Simulation summary

* Ni14O13F2 (Immm): r2SCAN+U+rVV10 mean atomic volume 9.4 Å^3/atom
* AuAgSrGe (Pmm2, orthorhombic): r2SCAN meta-GGA ρ 8.31 g/cm³, decomposition energy ΔEd (compound minus competing phases) 14 meV per atom, E_coh per atom 3.54 eV atom⁻¹, DOS at EF 0.42 per eV per atom